First-principles data

Cs2Co3S4 [Ibam], at 300 K / r2SCAN / lattice component of thermal conductivity (κl) 2.1 W/(m·K) / kL (no isotope scattering) 2.1 W/(m·K) / phonon thermal conductivity for a grain size of 100 nm 1.7 W/(m·K) / lattice component of thermal diffusivity 1.4 mm²/s / isochoric heat capacity per unit volume 1.57 MJ/(m³ K) / anharmonic linewidth/frequency (heat-capacity-weighted, %) 1.5
PtGeSe [Pca21, #29], calculated at 600 K / r2SCAN / lattice component of thermal conductivity (κl) 7.3 W/(m·K) / kL (no isotope scattering) 7.4 W/(m·K) / phonon thermal conductivity for a grain size of 100 nm 4.5 W/(m·K) / lattice component of thermal diffusivity 3.3 mm²/s / isochoric heat capacity per unit volume 2.19 MJ/(m³ K) / anharmonic linewidth/frequency (heat-capacity-weighted, %) 0.75
VO2F [Pnma], at 300 K / r2SCAN+rVV10 / phonon frequency at 50% of cumulative κ_lat (grain size 100 nm) 100 cm-1 / phonon frequency at 90% of cumulative κ_lat (grain size 100 nm) 515 cm-1
CsCdAuS2 [Cmme, #67] / r2SCAN+rVV10 / energy above the convex hull 0.0 meV atom⁻¹ / cohesive energy of the solid 3.29 eV per atom / density 6.10 g cm⁻³ / formation energy with SOC -0.870 eV per atom